Calculations on hexagonal Pa2NiAsP (P6_3/mmc, #194) with r2SCAN meta-GGA yield a spin polarization P of the electric current (P < 0 for minority spin) of 0.0 %.

With r2SCAN meta-GGA, we obtain for cubic LaIrSi (P2_13, #198) a spin polarization P of the electric current (P < 0 for minority spin) of 0.0 %.